Calculated properties

compound & space group & system & functional & remark & result \\
\hline
amorphous In-Ga mixed oxide with a molar In-to-Ga ratio of 2:1 & - & O atom (bonded to 3 In and 1 Ga; to 2 In and 1 Ga without the defect; 3.25 Å from the defect) at an O vacancy holding one H (charge -1; as H on metal; the missing O was bonded to 2 In and 1 Ga; nearest metals Ga at 1.6 Å, In at 1.9 Å, In at 2.4 Å, In at 3.1 Å and Ga at 3.1 Å) & r2SCAN & such values missed their lab check; a learned potential made the glass; metals trap two of the electrons, and in HSE06 such forms are almost never as stable as charge +1 & ¹⁷O QCC (C_Q) 2.94 MHz; asymmetry parameter of the nuclear quadrupole interaction 0.18 \\
the gas-phase dissociation InMe2(NC4H8) → InMe2 + NC4H8 & - & ligand: pyrrolidino & CCSD(T)//ωB97X-D3(BJ) & not checked against measurements & bond dissociation energy at 0 K 2.78 eV \\
CH$_{3}$CH$_{2}$OH* → CH$_{3}$CHOH* + H* on Ru(0001) with 1.9 chd per nm² & - & 1.59 nm² cell, chd: 1,3-cyclohexadiene & harmonic transition-state theory on rev-vdW-DF2 & this method missed its lab check on clean surfaces' barriers; any barrier to entering the layer is left out & log10(s$_{r}$) at 300 °C, with s$_{r}$ the reactive sticking coefficient without blocking by the layer -3.8 \\
reaction Ru(chd)(CO)3* → Ru(cyclo[CH2CHCHCHCHCH])(CO)3* + H* on Al-terminated RuAl(100) precovered with 4.3 C2H5 per nm² & - & 1.61 nm² cell, chd: 1,3-cyclohexadiene & harmonic transition-state theory on r2SCAN+rVV10//rev-vdW-DF2 & the same calculation in rev-vdW-DF2 missed its lab check on clean surfaces' barriers; the barrier may be too high, as the path starts above the reactants' lowest state; no saddle was found on the path; may be too fast, as any rise to the separated fragments isn't counted & log10(k$_{1}$/s⁻¹), forward step, T = 200 °C -10.9; log10(k$_{1}$/s⁻¹), forward step, T = 300 °C -6.8; log10(k$_{1}$/s⁻¹), forward step, T = 400 °C -3.9; log10(s$_{r}$) at 300 °C, with s$_{r}$ the reactive sticking coefficient without blocking by the layer -18.2 \\
Ta(CH$_{3}$)$_{3}$Cl$_{2}$ adsorbed on Al-terminated Al$_{3}$Ta(110) precovered with 17.9 Ta per nm² & - & A = 1.4 nm² & rev-vdW-DF2 & it may split as it lands & net atoms-in-molecules (AIM) charge of the adsorbate -1.70 e; adsorption-induced work function change 0.05 eV; highest-frequency harmonic mode of the adsorbate 2984 1/cm \\
SiH$_{3}$Cl* → SiH$_{2}$Cl* + H* on CoSi(100) (Co/Si-terminated) with 2.6 nm⁻² of preadsorbed acetylacetonate & - & 1.56 nm² cell, acac: acetylacetonate & harmonic transition-state theory on optB88-vdW//rev-vdW-DF2 & the same calculation in rev-vdW-DF2 missed its lab check on clean surfaces' barriers; the barrier may be too high, as the path starts above the reactants' lowest state & log10(k$_{1}$/s⁻¹), forward step, T = 200 °C 8.5; log10(k$_{1}$/s⁻¹), forward step, T = 300 °C 9.4; log10(k$_{1}$/s⁻¹), forward step, T = 400 °C 10.0; log10(k$_{rev}$/s⁻¹) at 300 °C, per site at unit coverages 7.1; log10(s$_{r}$) at 300 °C, with s$_{r}$ the reactive sticking coefficient without blocking by the layer -2.6 \\
Ta4N5 & I4/m & interstitial Sc & RPBE on r2SCAN geometries & not checked against measurements & solution energy of Sc relative to bulk Sc -1.17 eV \\
orthorhombic Ni$_{2}$Si (dinickel silicide) & Pnma & vacancy-assisted Hf migration, Ni sublattice, paired with V_Ni, lattice parameters b < a < c, rich limits at the elemental references or the onset of spontaneous vacancy formation, other compounds not considered & r2SCAN & this method missed its lab check; diffusion in real samples may be far faster & Q with thermal equilibrium vacancies (Ni-rich limit) 2.69 eV; Q with thermal equilibrium vacancies (Si-rich limit) 1.90 eV \\
amorphous In-Ga-Zn oxide (In:Ga:Zn = 2:1:3) & - & O atom (neighbours Ga at 1.84 Å (which has 4 O), Zn at 2.03 Å (4 O), In at 2.17 Å (6 O), In at 2.20 Å (6 O)), defect-free, quenched sample 3 & LAK ΔSCF on r2SCAN geometries & not checked against measurements; a learned potential made the glass & core-electron binding energy shift ΔCEBE of O 1s from the O mean in the defect-free film 0.07 eV \\
non-crystalline In–Ga–Zn oxide with [In]:[Ga]:[Zn] = 5:1:3 & - & In atom (with a share of the trapped electrons; neighbours O at 2.20, 2.22, 2.23 and 2.25 Å; nearest metal In at 2.91 Å; 1.82 Å from the defect) at an O vacancy with one H 2.5 Å away (charge -1; as H on metal; the missing O was bonded to 2 In, 1 Ga and 1 Zn; the metals nearest to the vacant site are In at 1.8 Å, In at 1.9 Å, In at 2.7 Å, In at 3.3 Å and Ga at 3.6 Å) & r2SCAN & not checked against measurements; a learned potential made the glass; it may ionize in a larger cell; metals trap two of the electrons, and in HSE06 such forms are almost never as stable as charge +1; without the cell's charged background, about 0.2 eV higher per unit of positive charge; with the core hole its sign may differ & initial-state ΔBE(In 1s) vs. the In mean in the defect-free film 0.34 eV; change in the atom's initial-state In 1s binding energy on introducing the defect 0.29 eV \\
aqueous oxidation of the Si-B bond of SiH2(OH)-BH3⁻ (a cluster model of boron-doped silicon) by H2O2 with HCl & - & microsolvated by 3 additional waters, 1 M etchant with its components preassociated, oxidation in a single step & ωB97M-V/C-PCM//B3LYP-D4 & this method missed its lab check & G$_{rel}$ of the reactant complex (RC) at 25 °C, with the infinitely separated reactants set to zero -3.2 kJ mol⁻¹; free-energy barrier relative to infinitely separated reactants, Si-O forms, B-O forms, Si-B breaks, O-O breaks, H transfer, 25 °C 98.4 kJ mol⁻¹; relative free energy of the product complex (PC) at 25 °C, with the sum of the isolated reactants set to zero -513.8 kJ mol⁻¹ \\
bare (111)-oriented iridium surface & - & Cl atom (in Cl3W; bonded to W) of the adsorbed product of the step WCl4* → WCl3* + Cl* (earlier: WCl5 dissociates at its bond to Cl), adsorbed at an areal density of 0.98/nm² & PBEsol ΔSCF on r2SCAN+rVV10 geometries & its lab check passed, but had no case like this; the product may have lower forms; a charge-transfer final state, so the main line may lie higher & binding energy of the Cl 2p3/2 photoemission line (zero at the Fermi level, calibrated using one measured line) 197.86 eV \\